1. the reaction Ir(CH2CHCH2)(CH2CHCH)* → Ir(CH2CHCH2)* + CH2CHCH* on Ir(100): rev-vdW-DF2 (remark: this method puts whole depositions too far uphill) reaction energy (each species adsorbed separately) -0.19 eV
2. amorphous oxide with a metal composition of In:Ga:Zn = 2:3:1, O atom (bonded to 3 Ga; 2.28 Å from the defect) at an O vacancy holding two H (charge +2; as one H on metal and a hydroxyl; the missing O was bonded to 2 In and 2 Ga; nearest metals Ga at 1.9 Å, Ga at 2.4 Å, In at 2.5 Å, In at 3.0 Å and In at 3.4 Å): DFT-r2SCAN (remark: such values missed their lab check; a learned potential made the glass) quadrupole coupling C_Q of ¹⁷O 3.88 MHz, field-gradient asymmetry η 0.83
3. gaseous C2F3I, name: trifluoroiodoethylene: G0W0@ωB97X-D3(BJ)//ωB97X-D3(BJ) binding energy of occupied level 7 (counted from the highest, with levels of like energy grouped) 17.1 eV, binding energy of occupied level 8 (counted from the highest, with levels of like energy grouped) 17.1 eV, binding energy of occupied level 9 (counted from the highest, with levels of like energy grouped) 18.8 eV, binding energy of occupied level 10 (counted from the highest, with levels of like energy grouped) 19.7 eV
4. 4-atom manganese nucleus on the clean RuO₂(110) surface, lowest-energy geometry found, no chemical reaction with the support: RPBE (remark: the same calculation in r2SCAN+rVV10 missed its lab check; rests on an intact structure that is metastable against reacting with the surface; the slab's magnetism may be an artefact) binding energy per atom against isolated adatoms (positive if bound) -0.12 eV, energy to detach one atom as an isolated adatom -0.11 eV, binding energy per atom against free atoms (positive if bound) 3.04 eV, energy to split into adsorbed clusters of 2 and 2 atoms 0.21 eV
5. rearranged form of fluorinated α-Al2O3(1-102), with terminal F and bridging F, after replacing 4.9 O per nm² by 2 F each, reaction O(surface) + F2(g) → 2 F(surface) + 1/2 O2(g), periodic surface cell, 1.22 nm² in area: r2SCAN+rVV10 (remark: not checked against measurements; a rebuilt layer, which a real surface needn't reach) mean reaction energy (from zero up to this coverage) -4.92 eV
6. gallium phosphide, complex of a Mg substitutional on Ga and a Cd substitutional on Ga, charge -1, spin 1/2, about Cs symmetry, nucleus: P with 2 Ga at 2.30 to 2.31 Å, 1 Mg at 2.49 Å and 1 Cd at 2.52 Å, with the most spin: DFT-HSE06 net spin on the atom (in its Voronoi cell) 0.347 electrons, net s spin on the atom (in its PAW sphere) 0.007 electrons, net p spin on the atom (in its PAW sphere) 0.200 electrons
7. initially clean Ru(10-10) after adsorption of 4.4 Br atoms per nm², reaction 1/2 Br2(g) → Br(surface), periodic surface cell, 0.92 nm² in area: rev-vdW-DF2//r2SCAN+rVV10 (remark: r2SCAN+rVV10 missed its lab check; r2SCAN+rVV10's magnetism here may be an artefact) mean reaction energy (from zero up to this coverage) -2.54 eV, mean reaction energy (from 2.2 per nm² up to this coverage) -2.56 eV
8. diffusion of subsurface F toward the Si/Ti-terminated Ti₅Si₃(0001) surface, subsurface (up to 2.15 Å deep) → surface, most stable site of each, for the weakest-bound F at 4.2 atoms/nm² (2/cell), others still adsorbed: r2SCAN+rVV10 on rescaled rev-vdW-DF2 geometries (remark: not checked against measurements; the slab may have a lower magnetic state; run without spin, though it may be magnetic; the saddle leads to a state with another adatom moved) overall barrier (without zero-point energy) 1.06 eV
9. amorphous In-Zn-O with In:Zn = 1:5, Zn atom (bonded to 4 O; 3.78 Å from the defect) at an O vacancy holding one H (charge -1; as H on metal; the missing O was bonded to 1 In and 3 Zn; nearest metals Zn at 1.6 Å, Zn at 1.9 Å, In at 2.1 Å, Zn at 2.5 Å and Zn at 3.1 Å): DFT-r2SCAN (remark: such values missed their lab check; a learned potential made the glass; it may ionize in a larger cell; metals trap two of the electrons, and in HSE06 such forms are almost never as stable as charge +1) quadrupole coupling C_Q of ⁶⁷Zn 16.4 MHz, field-gradient asymmetry η 0.77
10. bare (010) β-Ga₂O₃, surface Ga atom (bonded to 4 O; 1.8 Å below the adsorbate-free surface's top heavy atom) beside reacted Si2Cl6 (split into Cl4Si2 (on O) and 2 × Cl (on Ga)), at a coverage of 0.73/nm²: HSE06 ΔSCF on r2SCAN+rVV10 geometries (remark: its lab check passed, but had no case like this; the surface is metastable, as it has a lower form; its calibration, in a metal, may not carry over; other products may be lower) core-level Ga 2p3/2 binding energy (from the vacuum level of the adsorbate-free surface, calibrated to one measured line) 1124.14 eV
11. magnesium oxide, complex of an O monovacancy and a Na substitutional on Mg, charge 0, spin 1/2, about C4v symmetry, nucleus: O with 5 Mg at 2.02 to 2.11 Å and 1 Na at 2.21 Å, 4.8 Å from the atom with the most spin, mean of 4 alike: DFT-HSE06 isotropic ¹⁷O hyperfine coupling a -8.77 MHz, axial ¹⁷O hyperfine coupling b (A∥ = a + 2b) -1.87 MHz, quadrupole coupling eQVzz/h of ¹⁷O 1.16 MHz, field-gradient asymmetry η 0.39, net spin on the atom (in its Voronoi cell) 0.011 electrons, net s spin on the atom (in its PAW sphere) 0.001 electrons
12. amorphous In-Zn-O with In:Zn = 2:1, In atom (bonded to 5 O; 3.41 Å from the defect) at an O vacancy with one H 2.7 Å away (charge -1; as H on metal; the missing O was bonded to 3 In and 1 Zn; the metals nearest to the vacant site are In at 1.5 Å, In at 2.1 Å, Zn at 2.2 Å, In at 2.4 Å and In at 3.7 Å): HSE06 on r2SCAN geometries (remark: such values missed their lab check, which had only other elements; a learned potential made the glass; it may ionize in a larger cell; metals trap two of the electrons, and in HSE06 such forms are almost never as stable as charge +1) quadrupole coupling C_Q of ¹¹⁵In -129 MHz
13. freestanding (001)-oriented antipolar Pbca Hf₀.₅Zr₀.₅O₂ thin film with a thickness of 6 cation layers, planes indexed in a 10.0 × 5.2 × 5.1 Å lattice, alternating hafnium and zirconium planes, NH replacing oxygen at 2 site(s) per 53 Å² on each face: r2SCAN+rVV10 (remark: not checked against measurements; the bare film is only metastable; sensitive to the arrangement of H) change in ionisation energy from the bare film (from the bulk band edge, mean of both faces) -0.20 eV
14. an As vacancy near the interface of Al2O3 on cation-terminated In0.5Ga0.5As(001), 2.0 Å into the In0.5Ga0.5As from interface 1, the upper cation-terminated (001) face of In0.5Ga0.5As against Al2O3: DFT-HSE06 (remark: one site in one model; shallow levels aren't counted; includes a wider rearrangement of the stack) stable charge across the gap of In0.5Ga0.5As 1 e
15. N diffusion along the coincidence interface of Ru(0001) with Ta-terminated WC-type TaN(0001), 16:13 lattice match, 13.9° rotation, strains of 2.2% and 2.2% in TaN: DFT-PBEsol (remark: the same calculation in r2SCAN missed its lab check; an idealized interface) segregation energy from its most stable site in bulk Ru (negative if bound) -3.03 eV
16. amorphous In-Ga-Zn oxide (In:Ga:Zn = 1:1:2), O atom (bonded to 1 Ga and 2 Zn; 3.33 Å from the defect) at interstitial H (charge +1; as a hydroxyl; nearest metals Zn at 2.4 Å, Zn at 2.6 Å, Zn at 2.8 Å, Ga at 2.9 Å and In at 3.0 Å): LAK on r2SCAN geometries (remark: such values missed their lab check; a learned potential made the glass; includes a lasting rearrangement of the glass) quadrupole coupling C_Q of ¹⁷O 4.53 MHz
17. Al on Ga's site with added F near the interface of amorphous HfO2 on amorphous InGaZnO4, 6.4 Å into the amorphous InGaZnO4 from interface 1: HISS (remark: one site in one model; shallow levels aren't counted) stable charge across the gap of amorphous InGaZnO4 -1 e
18. aqueous [Te(C4H3O6)(OH)4]⁻, octahedral, singlet, ligand bound by 2 alcohol O, protonated at carboxyl O; ligand, in any protonation state: L-tartrate: B3LYP-D4/C-PCM with no outer waters highest harmonic wavenumber 3726 cm-1
19. near-interface oxygen interstitial in a-HfO₂/ML-WS₂, 0.1 Å into the monolayer WS2 from interface 1, bonded to 1 S at charge 0, bonded to 1 H + 1 Hf at charge -2: r2SCAN+rVV10 (remark: one site in one model; the defect moves or rebonds away from this site; the same calculation in HSE06 missed its lab check) transition level above valence band of monolayer WS2 (0/-2) 0.73 eV
20. diplatinum silicide in #139, suspended (001)-oriented film, 1.89 nm in thickness,, atomic layers: 13, termination: Si on both faces: DFT-r2SCAN (remark: this method missed its lab check on elements' work functions) work function 4.98 eV
21. the aqueous cleavage of the Ti-O bond of Ti(OH)2F-OTi(OH)3 (a cluster model of TiO2) by HF, 3 further explicit waters, etchant at 1 mol/L, an alternative to the lowest path found, a path on which the metal first binds the new group: r2SCAN-D4/SMD//B3LYP-D4 (remark: this method missed its lab check; the metal has fewer neighbors than in many solids, so may react far more easily than its film; the metal may hold too few waters; ωB97M-V's barriers on metals are below measured ones; forms with a further bridge, which can be much lower, were left out) Gibbs energy barrier at 25 °C (largest rise from the reactants or any minimum reached first) 44.8 kJ/mol
22. nickel disilicide, open step edge parallel to [11-2] between (111) terraces, CaF2-type, no reconstruction, vicinal (375) with 9.5 Å wide terraces ending in a complete Si-Ni-Si trilayer, step one trilayer high, 2nd-lowest-energy edge (PBEsol, mid-range μ), stoichiometric, minimum edge CN = 5 on Si: RPBE on rescaled PBEsol geometries (remark: the same calculation in r2SCAN+rVV10 missed its lab check) step formation energy per period 916 meV, step formation energy per length 136.5 meV/Å
23. amorphous Ga-Zn-O with Ga:Zn = 1:1, O atom (neighbours Ga at 1.81 Å (which has 4 O), Zn at 1.93 Å (4 O), Zn at 1.98 Å (5 O); 3.11 Å from the defect) at an O vacancy holding one H (charge -1; as H on metal; the missing O was bonded to 2 Ga and 1 Zn; nearest metals Zn at 1.7 Å, Ga at 1.9 Å, Zn at 2.5 Å, Zn at 3.0 Å and Ga at 3.1 Å): LAK on r2SCAN geometries (remark: such values missed their lab check; a learned potential made the glass; metals trap two of the electrons; includes a lasting rearrangement of the glass) quadrupole coupling C_Q of ¹⁷O 3.88 MHz, field-gradient asymmetry η 0.49
24. β-Si3N4 in P63/m, Ag on Si's site, charge 0, spin 3/2, about Cs symmetry: DD-PBE0 on HSE06 geometries net spin on all the Ag atoms 0.72 electrons, net spin on all the N atoms 2.21 electrons, net spin on all the Si atoms 0.07 electrons
25. gas-phase dissociation ScPhCl2 → ScPhCl + Cl: B2GP-PLYP-D3(BJ)//ωB97X-D3(BJ) (remark: not checked against measurements) bond dissociation energy at 0 K 5.31 eV
26. initially bare α-MoO3(010), after replacing 0.8 O per nm² by S, reaction O(surface) + H2S(g) → S(surface) + H2O(g), periodic surface cell, 1.29 nm² in area: RPA@PBEsol//r2SCAN+rVV10 (remark: not checked against measurements; the slab may be too thin) mean reaction energy (from zero up to this coverage) -0.21 eV
27. Sb2Te3, recoiling Te atom, tetradymite structure, bonded to 6 Sb, 140-atom cell at 0 K, at r2SCAN+rVV10's lattice, kicked along [-0.35 1 -0.65 0.03], 36° from pointing at a bonded neighbour, on a line that passes 0.9 Å from the Te atom 4.2 Å ahead, one trajectory after a recoil of 10.9 eV: r2SCAN molecular dynamics time of the highest potential energy 257.8 fs, distance of the struck atom from its site (at the highest potential energy) 1.64 Å, closest Sb-Sb approach in the cell 3.62 Å, closest Sb-Te approach in the cell 2.32 Å, closest Te-Te approach in the cell 2.46 Å
28. additional Y atom in porous low-k organosilicate (SiCOH) containing two CH3 groups for every three Si, charge state +2, EF at midgap, averaged over the lowest-energy site of each cell: DD-PBE0 on r2SCAN geometries (remark: not checked against measurements; the glass is a bond-switching model) solution energy (against a free Y atom) -4.52 eV
29. near-interface V_N–S defect in the Al₂O₃/GaN(0001) stack, 1.5 Å inside GaN from interface 1, Al₂O₃/GaN on the (0001) Ga face: DFT-r2SCAN (remark: one site in one model; the defect moves or rebonds away from this site; includes a wider rearrangement of the stack; a lower state of another sort isn't counted; not checked against measurements) binding energy (positive if bound) relative to a free S atom (Fermi level at the VBM of GaN) 2.62 eV
30. SiH₃N(CH₃)₂* → N(CH₃)₂* + SiH₃* on the (110) face of CsCl-type RuSi, Ru/Si-terminated, with an Si precoverage of 14.4 per nm², slab area 0.97 × 10⁻¹⁴ cm² per cell: harmonic transition-state theory on optB88-vdW//rev-vdW-DF2 (remark: the same calculation in rev-vdW-DF2 missed its lab check on clean surfaces' barriers; the surface itself rearranges) log10 of the backward rate constant in s⁻¹ (300 °C, per site at unit coverages) 2.0
31. 3-atom niobium nucleus on the clean AlN(10-10) surface, energetically best mounded or standing shape: r2SCAN+rVV10 shortest Nb-Nb distance within the cluster 2.34 Å, shortest distance to a surface N atom 2.30 Å, net Bader charge on the cluster 0.24 e, net Hirshfeld spin moment on the cluster 1.1 μB, adhesion energy against the free cluster frozen in this shape (positive if bound) 6.16 eV
32. the reaction Cu(acac)2* → Cu(CH3C(O)CHC(CH2)O)(acac)* + H* on Al-terminated θ-CuAl2(001) precovered with 2.7 CH3CH(CH2)CH3 per nm², 1.83 nm² cell, acac: acetylacetonate: harmonic transition-state theory on r2SCAN+rVV10//rev-vdW-DF2 (remark: the same calculation in rev-vdW-DF2 missed its lab check on clean surfaces' barriers; the surface itself rearranges; the layer rearranges into a higher form than its reference, and a lower one may exist; it may split as it lands; the search may have missed a lower arrangement of the layer; may be too fast, as any rise to the separated fragments isn't counted) log10 of the forward rate constant in s⁻¹ (200 °C) 3.7